crystal; space group; case; functional; remark; result
CsLiSe; P42/mmc; -; GGA-PBEsol; -; me* 0.32 m_0
Ruddlesden-Popper Ba2SnO4; I4/mmm; +3% shear strain between [001] and [100]; DFT-LDA; without LO-TO splitting; ω_max(Γ) 646 1/cm
Cs2AuAs; Cmcm; -; PBEsol+D3+SOC; -; calculated VBM–CBM gap 0.8 eV
CdGe6W3Zn2; #69; -; HSE12; -; electronic DOS in a window of about ±0.4 eV centered on the Fermi energy 0.433 states/eV per atom
AlAsHf4N2; #187; -; GGA-PBEsol; without LO-TO splitting; ω_max(Γ) 516 1/cm
CCsO3; #167; -; SevenNet-0 (machine-learned potential); -; "elastic stiffness coefficient c44 5.14 GPa; Hill-averaged Poisson ratio 0.362; longitudinal sound speed in the polycrystalline material 2.622 km s⁻¹; transverse elastic wave velocity in the polycrystal 1.219 km s⁻¹; elastic Debye temperature θD 141.6 K"
Si2Sn; #12; -; PET-OMAD-S (machine-learned potential); -; "Hill-averaged shear modulus GH 32.53 GPa; Young's modulus (Voigt–Reuss–Hill average) 83.85 GPa; Hill-averaged Poisson ratio 0.289; Vickers hardness (empirical model) 4.911 GPa; longitudinal sound speed in the polycrystalline material 5.235 km s⁻¹; transverse elastic wave velocity in the polycrystal 2.852 km s⁻¹"
MgS4Sc2; #160; -; GGA-PBEsol; -; formation energy -1.7 eV/atom